First-principles data

formula & space group & theory & result \\
\hline
Y4AlTe3 & Cmmm & r2SCAN+rVV10 & elastic constant C44 20.4 GPa; elastic constant C55 67.6 GPa; elastic constant C66 24.3 GPa \\
Y3Ni8In & R3m & r²SCAN & occupation n_5p per In atom 2.3; band center ε_5p − E_F of occupied In states -3.55 eV \\
Au5InGe & P4/mmm & r²SCAN & resistivity–mean free path product along the worst axis 12.8 ×10⁻¹⁶ Ω m² \\
W8Ru & I4/mmm & r²SCAN & N(E_F) with SOC 0.67 per eV per atom; atomisation energy per atom including spin-orbit effects 7.34 eV atom⁻¹ \\
Ti3Zn2Al & P4/mmm & r²SCAN & enthalpy of formation -0.33 eV atom⁻¹ \\
Rb3Y3NpSe8 & R-3m & r2SCAN+rVV10 & rubidium electric field gradient (V_zz) -4.99 ×10²¹ V/m²; EFG asymmetry parameter η at the Rb site 0.46; size of the Rb NMR quadrupolar coupling C_Q 16.1 MHz; Rb NQR frequency ν_NQR (highest line) 8.34 MHz; yttrium electric field gradient (V_zz) 1.39 ×10²¹ V/m²; EFG asymmetry parameter η at the Y site 0.11 \\
C6H6IKO4S & P21/c & r2SCAN+rVV10 & H–O nearest-neighbor distance 0.96 angstrom; H–C nearest-neighbor distance 1.08 angstrom; NN C–C separation 1.39 angstrom; O–S nearest-neighbor distance 1.46 angstrom; C–I nearest-neighbor distance 2.11 angstrom; K–O nearest-neighbor distance 2.67 angstrom \\
C8H14S4 & P-1 & HSE & computed direct band gap 4.78 eV; computed E_g (with SOC) 4.77 eV \\
Rb2SiCl6 & Fm-3m & r2SCAN+rVV10 & E_hull 0.0 meV/atom; cohesive energy of the solid 3.45 eV atom⁻¹; ρ 2.97 g/cm^3 \\
K3Sm2DyS6 & C2/m & r2SCAN+rVV10 & occupation n_3p per K atom 6.0; occupied K 3p band center relative to the valence band maximum -12.66 eV; occupation n_5d per Sm atom 1.8; occupation n_5d per Dy atom 1.8; occupation n_3p per S atom 4.9; occupied S 3p band center relative to the valence band maximum -1.37 eV \\
K2NaNpO4 & P2/m & r²SCAN & on-site magnetic moment m_Np 1.73 μB \\
Bi14MoO24 & I4/m & r²SCAN & average Bader volume per Bi atom 19.5 Å³; average Bader volume per Mo atom 14.5 Å³; average Bader volume per O atom 14.6 Å³ \\
Sc3HfAs4 & Cmmm & r²SCAN & average Bader volume per Sc atom 11.0 Å³; average Bader volume per Hf atom 14.1 Å³; average Bader volume per As atom 28.6 Å³ \\
C4H9CdCl3N2O & P21/c & r2SCAN+rVV10 & E_hull 119 meV/atom; cohesive energy of the solid 4.05 eV atom⁻¹; ρ 2.23 g/cm^3 \\
RbCaInCl6 & P-31c & r2SCAN+rVV10 & average electron effective mass 1.10 m₀ \\
BaTa2S6 & C2/m & r2SCAN+rVV10 & B_0 43 GPa \\